Computed values

r2SCAN predicts that an O atom (bonded to 1 In, 1 Ga and 2 Zn; 2.59 Å from the defect) at interstitial H (charge -1; as H on metal; nearest metals Ga at 1.6 Å, Zn at 2.6 Å, Ga at 2.8 Å, Zn at 2.9 Å and In at 3.0 Å) in amorphous In-Ga-Zn oxide (In:Ga:Zn = 1:2:1) (remark: not checked against measurements; a learned potential made the glass; usually not the lowest form at this charge; includes a lasting rearrangement of the glass; without the cell's charged background, about 0.2 eV higher per unit of positive charge; with the core hole its sign may differ) has an O 1s XPS binding energy shift (initial-state approximation) referenced to the mean of all O sites in the defect-free film of -0.21 eV and an O 1s binding energy shift in the initial-state approximation, relative to the same atom without the defect of -0.10 eV.
r2SCAN on r2SCAN+rVV10 geometries gives a surface In atom (bonded to 4 O, and to Cl of the adsorbate; 1.6 Å below the adsorbate-free surface's top heavy atom) beside reacted HfCl4 (split into Cl3Hf (on In and O) and Cl (on In)) on bixbyite (Ia-3) In2O3 with a hydroxylated (111) face carrying bridging OH at an areal density of 3.4 nm⁻² (at a coverage of 0.56/nm²) (remark: other products may be lower) a Bader charge on In in the ground state of 1.89 e and a Bader atomic charge q(In) in the core-hole final state, hole charge counted of 2.30 e.
r2SCAN predicts that cleavage fracture on a (100) plane decorated with Nb_Ti substitutional defects in TiN (space group Fm-3m, No. 225) (2.79 Nb/nm² (1 per 4 in-plane primitive cells), charge-neutral cell, cleavage between planes 2.12 Å apart, Ti and N outermost on both faces, Nb on the relaxed post-cleavage surface) has a q_Bader(Nb) of 1.91 e, a minimum Nb-N distance of 2.034 Å and a signed perpendicular distance Δz of Nb above the outermost atom of the host of -0.22 Å.
RPBE ΔSCF on r2SCAN+rVV10 geometries gives a surface Pt atom (bonded to 9 Pt, and to Si of the adsorbate; 0.1 Å above the adsorbate-free surface's top heavy atom) beside reacted SiH4 (split into SiH (on Pt) and 3 × H (on Pt)) on adsorbate-free Pt(111) (at a coverage of 0.94/nm²) (remark: its lab check passed, but had no case like this; other products may be lower) a Pt 4f7/2 core-level binding energy (CLBE, Fermi-level reference, aligned to one measured peak) of 71.42 eV and a Pt 4f7/2 binding energy shift relative to the substrate peak of 0.36 eV.
dielectric-dependent r2SCAN hybrid on r2SCAN geometries predicts that Cu_Ga at the Sb core of the 90° Shockley partial dislocation in GaSb (space group F-43m, No. 216) (Burgers vector 1/6⟨112⟩, line along ⟨110⟩, glide plane (111), core structure: glide set, with the double-period reconstruction, one defect per 17.3 Å of line) (remark: the same calculation in r2SCAN missed its lab check in Si; includes the potential of a charged line, which depends on the cell; an electronic state is unsure) has a segregation energy to the dislocation for charge state -2, sign chosen so that positive means attraction of 0.87 eV.
r2SCAN predicts that the fluorine-germanium pair (F_O–Ge_Si) in alpha-quartz SiO2 (lowest-energy structure taken separately for each charge) (remark: not checked against measurements) has a P_min (q = +1, EF at VBM), lowest principal value of the elastic dipole tensor Pij (P > 0 for expansion) of -1.8 eV, a second-largest principal value of the elastic dipole tensor Pij at q = +1 with the Fermi level at the valence band edge (positive sign for expansion) of -0.1 eV and a highest principal component of the elastic dipole tensor, P_max (charge state +1, Fermi level at the valence band maximum, positive for expansion of the host) of 1.3 eV.
optB88-vdW//rev-vdW-DF2 predicts that NH3 adsorbed on Rh(211) with a precoverage of 2.8 CH2CHCH2 nm⁻² (1.07 nm² surface supercell) (remark: the same calculation in rev-vdW-DF2 missed its lab check on clean surfaces) has an adsorption energy, with more negative values meaning stronger binding of -0.89 eV and a coverage-induced change in adsorption energy from the clean surface (positive if weaker) of 0.31 eV.
RPBE ΔSCF on r2SCAN+rVV10 geometries predicts that an O atom (bonded to C; O-C 1.18 Å; one of 2 alike) of intact adsorbed dicobalt hexacarbonyl tert-butylacetylene on bare RuAl (110) substrate (at a coverage of 1.00/nm²) (remark: not checked against measurements; partly dissociated, with a bond stretched by over 18%; at best metastable, as a reacted form is lower) has a ΔEB(O 1s) + Φ(adsorbate-free surface), relative to gaseous Co2(CO)6(HC≡CtBu), O bonded to C of -3.97 eV.
r2SCAN ΔSCF gives the O atom (of those within 4 Å) whose 1s level changes most at an O vacancy (charge +2) in amorphous In-Ga-O with In:Ga = 1:2 (remark: not checked against measurements; a learned potential made the glass; without the cell's charged background, about 0.2 eV higher per unit of positive charge; some sites include a lasting rearrangement of the glass) an O 1s XPS binding energy shift from the oxygen average of the defect-free film, mean of the 16 sites coordinated to 1 In and 2 Ga of 0.34 eV.
r2SCAN+rVV10 gives the etch step *NH + HCl(g) → Cl (on 1 Ga) + *NH-H (HCl splitting its H-Cl bond) on (10-10) face of GaN with one F adsorbed on each topmost Ga site and one H on each topmost N site (0.99 nm² supercell) (remark: the product has a lower form; charges from the smooth valence density) a sum of the Bader charges of the atoms from the gas phase (products adsorbed) of -0.09 e.
HISS predicts that the tin-hydrogen pair (Sn_Hf–H_i) in monoclinic HfO2 (space group P21/c, No. 14) (total magnetization (μB): 1 for q = 0, 0 for q = -1, metastable minimum for q = -1) (remark: one charge is never the lowest (negative U); such values missed their lab check) has a Franck–Condon relaxation energy in charge state 0 after a vertical transition from charge state -1 of 1.33 eV, a Huang–Rhys factor S for relaxation in charge state 0 from the geometry of charge state -1 of 25, a ħω_eff, charge state q = 0, along the 0/-1 configuration coordinate of 48 meV, a Franck–Condon relaxation energy in charge state -1 after a vertical transition from charge state 0 of 1.27 eV, a Huang–Rhys factor S for relaxation in charge state -1 from the geometry of charge state 0 of 26 and a ħω_eff, charge state q = -1, along the 0/-1 configuration coordinate of 44 meV.
r2SCAN predicts that TiSi2 (space group P6222, No. 180) (C40 crystal, stretched in the [0001] direction, cell otherwise free to relax) has an E_strain at tensile strain ε = 1% of 1.7 meV per atom, an E_strain at tensile strain ε = 2.5% of 10.5 meV per atom, an E_strain at tensile strain ε = 5% of 39.7 meV per atom, an E_strain at tensile strain ε = 7.5% of 84.0 meV per atom and an E_strain at tensile strain ε = 10% of 140.1 meV per atom.
r2SCAN gives a Ga atom (bonded to 4 O; 3.24 Å from the defect) at an O vacancy holding one H (charge +1; as H on metal; the missing O was bonded to 1 Ga and 2 Zn; nearest metals Zn at 2.0 Å, Ga at 2.1 Å, Zn at 2.3 Å, Ga at 2.9 Å and Ga at 3.2 Å) in amorphous Ga-Zn oxide (Ga:Zn = 1:1) (remark: not checked against measurements; a learned potential made the glass; without the cell's charged background, about 0.2 eV higher per unit of positive charge; with the core hole its sign may differ) a Ga 1s XPS binding energy shift (initial-state approximation) referenced to the mean of all Ga sites in the defect-free film of 0.08 eV and a Ga 1s binding energy shift in the initial-state approximation, relative to the same atom without the defect of 0.06 eV.
ωB97X-D3(BJ) gives the entrance-channel complex of the gas-phase SiF4 + HN(CH3)2 → SiF3N(CH3)2 + HF protolysis (calculated as a singlet) a r(H–F) for the bond made in the reaction of 2.53 Å and a H-F Mayer bond order (bond formed by the reaction) of 0.00.
r2SCAN + harmonic transition-state theory predicts that an N dangling bond (backed by two Si) near the interface of nitrided SiO2 on Si0.75Ge0.25(110) strained to Si (0.3 Å into the amorphous SiO2 from interface 2, total charge 0, reaction: N-H + H′2 → N-H′ + HH′) (remark: one path at one site in one model; only H's modes are counted; no tunnelling; the same calculation in HSE06 missed its lab check) has a forward kinetic isotope effect, kH/kD, at 125 °C of 3.0, a forward kinetic isotope effect, kH/kD, at 400 °C of 2.4, a reverse H/D kinetic isotope effect at 125 °C of 3.0 and a reverse H/D kinetic isotope effect at 400 °C of 2.4.
PBEsol on rescaled r2SCAN geometries gives F trapped at a vacancy of N in TiTaN2 (space group I41/amd) (F next to 3 Ta and 3 Ti and 12 N, including the vacancy's formation, F taken from F2 gas, removed N referred to the pure element) (remark: not checked against measurements; the real crystal is probably full of vacancies, unlike this ideal one) a dissolution energy neglecting zero-point vibrations of 0.23 eV and a ZPE-corrected solution energy (ZPE from r2SCAN) of 0.24 eV.
RPBE//rev-vdW-DF2 gives Cu(hfac)(cod) adsorbed on Al-terminated θ-CuAl2(001) precovered with 13.7 H per nm² (1.83 nm² cell, cod: 1,5-cyclooctadiene, hfac: hexafluoroacetylacetonate) (remark: the same calculation in rev-vdW-DF2 missed its lab check on clean surfaces; the surface itself rearranges; the layer rearranges into a higher form than its reference, and a lower one may exist; an adsorbed state may be short-lived; it may split as it lands; may include a further rebuilding of the surface) an adsorption energy, with more negative values meaning stronger binding of -0.49 eV.
r2SCAN ΔSCF on HSE06 geometries gives an N atom (bonded to 4 Ga at 1.93 to 1.97 Å; 4.2 Å from the defect's centre; 1.6 Å into the GaN from the interface at the Ga face (0001) of GaN) at an N vacancy with added H (charge 0; 0.9 Å into the GaN from the interface at the Ga face (0001) of GaN) in a stack of pseudomorphic Al0.25Ga0.75N on GaN(0001) (remark: atoms' shifts narrowly missed their lab check; one small model of the interface; the alloy is an ordered stand-in) a N 1s core-level shift (CLS) from the mean binding energy inside the GaN in the absence of the defect of -0.19 eV.
rev-vdW-DF2 gives atomic I adsorbed on Si-terminated PtSi(011) (axes b < a < c) precovered with 17.7 Pt per nm² (1.58 nm² surface supercell) a closest I(ads)–Pt(surf) contact of 2.67 Å.
r2SCAN with a full core hole predicts that the O atom (of those within 4 Å) whose 1s level changes most at an O vacancy (charge +2) in amorphous In-Zn-O with In:Zn = 1:5 (remark: such values missed their lab check; a learned potential made the glass; some sites aren't minima in HSE06; some sites include a lasting rearrangement of the glass) has a mean O K-edge absorption onset over the 9 sites bonded to 4 Zn (cross-section threshold 0.25 Mb, 1 eV broadening, calibrated to the measured ZnO peak) of 531.95 eV, a mean O K-edge centroid energy for 25 sites (528–548 eV window, 1 eV broadening, calibrated against the experimental ZnO peak) of 538.50 eV, a lowest O K-edge XAS centroid among 25 sites (528–548 eV window, 1 eV broadening, aligned to the experimental peak of ZnO) of 538.11 eV, an O K-edge absorption centroid (528–548 eV, 1 eV broadening, calibrated to the measured ZnO peak, maximum over 25 sites) of 538.95 eV, a 1σ width of the distribution of O K-edge spectral centroids over 25 absorbing sites of 0.22 eV and an O K-edge XAS centroid (528–548 eV, 1 eV broadening, calibrated to the measured ZnO peak), averaged over the 3 sites bonded to 2 In and 2 Zn of 538.31 eV.
ωB97M-V/SMD//B3LYP-D4 gives the first transition state in the aqueous oxidation of the Si-Sb bond of SiF3-SbH2 (a cluster model of antimony-doped silicon) by H2O2 (3 further explicit waters, etchant at 1 mol/L, multistep oxidation; at this point: Si-O forms and H transfer) a WBI of the Si–Sb bond to the leaving group of 0.93, an IAO net charge q(Si) of the central atom of 1.61 e, an IAO atomic charge on the departing Sb atom of 0.15 e and a Si-O WBO (bond being formed) of 0.41.
r2SCAN+rVV10 gives tetragonal P42/nmc HfO2 with Ga and V substituting 9.38% and 9.38% of the cations, respectively (σ = 0, single SQS configuration, Hf26Ga3V3O64) (remark: not checked against measurements; the tetragonal cell is distorted, and is tetragonal only on average) a smallest pseudocubic lattice constant of 5.004 Å, a middle pseudocubic lattice parameter of 5.031 Å and a pseudocubic long-axis length of 5.252 Å.
ωB97M-V/C-PCM//B3LYP-D4 gives the Hf-N bond-breaking reaction in wet etching of an oxidized hafnium nitride surface (modeled as the cluster Hf(OH)3-NHHf(OH)3) by aqueous OH⁻ (3 more waters included explicitly, 1 mol dm⁻³ etchant, proceeds by hydrolysis) (remark: this method missed its lab check; includes the metal's uptake of water; the metal may hold too few waters; forms with a further bridge, which can be much lower, were left out) a ΔG(separated reactants → reactant complex) at 25 °C of -261.2 kJ mol⁻¹, a ΔG‡ (Hf–N cleavage, 25 °C, vs. separated reactants) of -194.7 kJ mol⁻¹ and a free energy of the product complex with respect to the isolated reactants at 25 °C of -279.1 kJ mol⁻¹.
r2SCAN on HSE06 geometries gives the iron-magnesium pair (Fe_Ga–Mg_Ga) in monoclinic Ga2O3 (charge 0, spin 2, on the Ga site with 6 O at a mean 2.00 Å and the Ga site with 6 O at a mean 2.00 Å, about C1 symmetry, nucleus: O with 2 Ga at 1.87 to 1.99 Å and 1 Fe at 1.89 Å, 1.89 Å from the atom with the most spin) a ¹⁷O quadrupole coupling constant of 5.01 MHz and a net spin within the atom's Voronoi cell of 0.077 electrons.
HSE06-D3(BJ)//r2SCAN+rVV10 predicts that the reaction Zn(C2H5)2(g) → ZnC2H5* + C2H5* (dissociative adsorption; ZnC2H5 goes to the As atom and C2H5 to the Ga atom) at a threefold atom at the trench's edge and the dimer atom that it bears (bare Ga and bare As) on clean GaAs(001)-β2(2×4) (2.55 nm² cell) (remark: not checked against measurements) has an E_ads before reaction (negative = bound) of -1.27 eV and a reaction energy relative to the separated reactants of -1.81 eV.
LAK on r2SCAN geometries gives an O atom (bonded to 3 In and 1 Ga; 2.93 Å from the defect) at an O vacancy (charge 0; the missing O was bonded to 1 In and 2 Ga; nearest metals In at 1.7 Å, Ga at 1.8 Å, Ga at 2.6 Å, Ga at 3.1 Å and In at 3.8 Å) in In-Ga-Zn oxide (amorphous, 3:2:1 metal atomic ratio) (remark: such values missed their lab check; a learned potential made the glass; the sign means little, as η is near 1) a ¹⁷O QCC (C_Q) of -1.84 MHz.
ωB97X-D3(BJ) gives the gas-phase formation of RuH2(CO)3 and AlH2Cl from RuHCl(CO)3 and AlH3 via ligand exchange a Ru–Cl bond distance (reacting bond, first reactant) of 2.33 Å, a Mayer's bond order for the reacting ruthenium-chlorine bond in the first-listed reactant of 0.82, a Hirshfeld charge q_Ru in reactant 1 of 0.27 e, a r(Al-H) for the reacting bond of reactant 2 of 1.59 Å, an Al–H Mayer bond order in the second reactant (reacting bond) of 0.95 and a q_Hirshfeld(Al) in reactant 2 of 0.49 e.
RPBE gives one adsorbed Zn atom on an Co(0001) substrate (adsorbed without reacting with the surface) (remark: the same calculation in r2SCAN+rVV10 missed its lab check) an E_bind vs. free atom (> 0 if bound) of 0.92 eV.
RPBE on rescaled r2SCAN geometries predicts that a freestanding [0001]-oriented nanowire, 0.79 nm in diameter, of Ta2N (space group P-3m1, No. 164) (18-atom Ta12N6 repeat unit) has a maximum atomic magnetic moment of 0.18 μ_B, a lowest signed atom-resolved magnetic moment (positive along the largest moment) of -0.09 μ_B and a Σμ_i over all atoms in the 18-atom cell of 0.67 μ_B.
HISS predicts that the H interstitial near the amorphous Al2O3/bixbyite In2O3(001) interface (depth 2.6 Å in bixbyite In2O3 (from interface 2), 1 O neighbours at q = +1, 1 In neighbours at q = -1) (remark: one site in one model; one charge is only metastable; the same calculation in HSE06 missed its lab check) has an E(+1/0) − EV in bixbyite In2O3 of 6.10 eV and an E(+1/-1) − EV in bixbyite In2O3 of 4.38 eV.
RPBE//r2SCAN+rVV10 gives the reaction OH* + HCOOH → O2CH* + H2O (surface group's replacement) on hydroxylated hexagonal La2O3(0001) surface with 10.0 OH/nm² (surface cell area 1.20 nm²) (remark: not checked against measurements; no saddle was found; the product isn't quite the equation's) an overall reaction barrier, maximum energy rise from any state to a subsequent state, including product desorption of 0.09 eV.
HSE06 on r2SCAN geometries predicts that F-43m 3C-SiC with Mg impurities filling 3.12% of the Si sites (N_Mg = 1.5×10²¹ cm⁻³) (periodic dopants in charge state q = 0, undoped lattice parameters from r2SCAN, w/o SOC) (remark: not checked against measurements; a negative gap means that bands overlap) has a calculated E_LUMO − E_HOMO of the doped cell over the sampled k-points of -0.150 eV.